formula, case, theory, remark, result
α-cristobalite SiO2(101) with 4.9 Q³ silanols/nm², "Si atom (in C3H9NSi; bonded to N and C, and to O of the surface) of the adsorbed product of the step O-SiMe2(NMe2)* + H → O-SiMe(NMe2)* + CH4 (earlier: SiMe2(NMe2)2 binds at O-H and loses NMe2 as HNMe2), coverage 0.61 per nm²", r2SCAN ΔSCF on r2SCAN+rVV10 geometries, not checked against measurements; the product may have lower forms, core-level Si 2p3/2 binding-energy shift (relative to Si bonded to 2 N and 2 C in gaseous SiMe2(NMe2)2) 1.07 eV; initial-state part of the Si 2p3/2 shift (relative to Si bonded to 2 N and 2 C in gaseous SiMe2(NMe2)2) 1.72 eV; final-state (screening) part of the Si 2p3/2 shift (relative to Si bonded to 2 N and 2 C in gaseous SiMe2(NMe2)2) -0.65 eV
bare non-crystalline InGaZnO4, "Si atom (in Cl5Si2; bonded to 2 Cl and Si, and to O of the surface) of reacted Si2Cl6 (split into Cl5Si2 (on O and Zn) and Cl (on Ga)), coverage 0.86 per nm²", r2SCAN ΔSCF on r2SCAN+rVV10 geometries, "not checked against measurements; one small patch, and a learned potential made the glass; other products may be lower", core-level Si 2p3/2 binding-energy shift (relative to Si bonded to 3 Cl and Si in gaseous Si2Cl6) -0.92 eV; initial-state part of the Si 2p3/2 shift (relative to Si bonded to 3 Cl and Si in gaseous Si2Cl6) -0.07 eV; final-state (screening) part of the Si 2p3/2 shift (relative to Si bonded to 3 Cl and Si in gaseous Si2Cl6) -0.85 eV
bare Ru(0001), "Si atom (in C3H7Cl2Si; bonded to C and 2 Cl, and to Ru of the surface) of reacted Si(nPr)Cl3 (split into C3H7Cl2Si (on Ru) and Cl (on Ru)), coverage 0.99 per nm²", PBEsol ΔSCF on r2SCAN+rVV10 geometries, not checked against measurements; other products may be lower, "core-level Si 2p3/2 binding-energy shift (relative to Si bonded to C and 3 Cl in gaseous Si(nPr)Cl3, after adding the adsorbate-free surface's work function) -2.79 eV"
amorphous Al2O3 with 7.2 OH per nm², "Si atom (bonded to 3 H and Cl, and to O of the surface) of intact adsorbed SiH3Cl, coverage 0.90 per nm²", r2SCAN ΔSCF on r2SCAN+rVV10 geometries, "not checked against measurements; one small patch, and a learned potential made the glass; the surface is metastable, as it has a lower form; a bond of the surface opens", core-level Si 2p3/2 binding-energy shift (relative to Si bonded to 3 H and Cl in gaseous SiH3Cl) -1.53 eV; initial-state part of the Si 2p3/2 shift (relative to Si bonded to 3 H and Cl in gaseous SiH3Cl) -0.40 eV; final-state (screening) part of the Si 2p3/2 shift (relative to Si bonded to 3 H and Cl in gaseous SiH3Cl) -1.13 eV
β-Si3N4 (0001) facet functionalized with NH2 at 6.0/nm² and NH at 6.0/nm², "Si atom (in H7HfIN3Si; bonded to 2 H, N and I) of the adsorbed product of the step Hf-N-H* + SiH2I2 → Hf-N-SiH2I* + HI (earlier: HfCl4 binds at N-H and loses Cl as HCl, then NH3 replaces the grafted group's Cl with NH2, releasing HCl (three times)), coverage 0.67 per nm²", HSE06 ΔSCF on r2SCAN+rVV10 geometries, not checked against measurements; the product may have lower forms, core-level Si 2p3/2 binding-energy shift (relative to Si bonded to 2 H and 2 I in gaseous SiH2I2) -3.02 eV
pristine copper (111) substrate, "Si atom (in C2H6Si; bonded to 2 C, and to 3 Cu of the surface) of the adsorbed product of the step SiMe3* → SiMe2* + Me* (earlier: SiMe3(NMe2) dissociates at its bond to NMe2), coverage 1.14 per nm²", r2SCAN ΔSCF on r2SCAN+rVV10 geometries, not checked against measurements; the product may have lower forms, "core-level Si 2p3/2 binding-energy shift (relative to Si bonded to N and 3 C in gaseous SiMe3(NMe2), after adding the adsorbate-free surface's work function) -1.85 eV; initial-state part of the Si 2p3/2 shift (relative to Si bonded to N and 3 C in gaseous SiMe3(NMe2), after adding the adsorbate-free surface's work function) 1.77 eV; final-state (screening) part of the Si 2p3/2 shift (relative to Si bonded to N and 3 C in gaseous SiMe3(NMe2), after adding the adsorbate-free surface's work function) -3.62 eV"
"bare, unpassivated (-111) surface of the monoclinic polymorph of HfO2", "Si atom (in C3H9Si; bonded to 3 C, and to O of the surface) of the adsorbed product of the step SiMe3(NMe2) → SiMe3* + NMe2*, coverage 0.76 per nm²", HSE06 ΔSCF on r2SCAN+rVV10 geometries, not checked against measurements; the product may have lower forms, core-level Si 2p3/2 binding-energy shift (relative to Si bonded to N and 3 C in gaseous SiMe3(NMe2)) 0.23 eV
clean C54-TiSi2(001), "Si atom (in C8H21N2Si; bonded to H and 2 N, and to Si of the surface) of reacted SiH2(NHtBu)2 (split into C8H21N2Si (on Si and Ti) and H (on Si)), coverage 0.64 per nm²", PBEsol ΔSCF on r2SCAN+rVV10 geometries, "not checked against measurements; the thin slab distorts; the surface is metastable, as it has a lower form; other products may be lower", "core-level Si 2p3/2 binding-energy shift (relative to Si bonded to 2 H and 2 N in gaseous SiH2(NHtBu)2, after adding the adsorbate-free surface's work function) -1.21 eV"
"bare, unpassivated (-111) surface of the monoclinic polymorph of ZrO2", "Si atom (in SiH3; bonded to 3 H, and to O of the surface) of reacted Si2H6 (split into SiH3 (on O) and SiH3 (on Zr)), coverage 0.75 per nm²", HSE06 ΔSCF on r2SCAN+rVV10 geometries, not checked against measurements; other products may be lower, core-level Si 2p3/2 binding-energy shift (relative to Si bonded to 3 H and Si in gaseous Si2H6) -0.35 eV
bare RuAl(110), "Si atom (bonded to 4 O, and to Ru of the surface) of intact adsorbed Si(OEt)4, coverage 1.00 per nm²", RPBE ΔSCF on r2SCAN+rVV10 geometries, "not checked against measurements; at best metastable, as a reacted form is lower", "core-level Si 2p3/2 binding-energy shift (relative to Si bonded to 4 O in gaseous Si(OEt)4, after adding the adsorbate-free surface's work function) -1.49 eV"
pristine rhodium (111) substrate, "Si atom (in SiH; bonded to H, and to 3 Rh of the surface; one of 2 alike) of reacted Si2H6 (split into H2Si2 (on Rh) and 4 × H (on Rh)), coverage 1.01 per nm²", RPBE ΔSCF on r2SCAN+rVV10 geometries, not checked against measurements; other products may be lower, "core-level Si 2p3/2 binding-energy shift (relative to Si bonded to 3 H and Si in gaseous Si2H6, after adding the adsorbate-free surface's work function) -2.29 eV"
"bare Si(100), with buckled dimers (p(2×2))", "Si atom (in C6H16NSi; bonded to 2 H and N, and to Si of the surface) of reacted SiH3(NiPr2) (split into C6H16NSi (on Si) and H (on Si)), coverage 0.85 per nm²", PBEsol ΔSCF on r2SCAN+rVV10 geometries, not checked against measurements; other products may be lower, core-level Si 2p3/2 binding-energy shift (relative to Si bonded to 3 H and N in gaseous SiH3(NiPr2)) -0.42 eV